Simulation summary

r2SCAN gives tetragonal PdCa2SrBa in No. 123 a nearest neighbours (Ca–Pd) of 2.93 Å, a nearest neighbours (Sr–Pd) of 3.03 Å and a nearest neighbours (Ba–Sr) of 4.14 Å.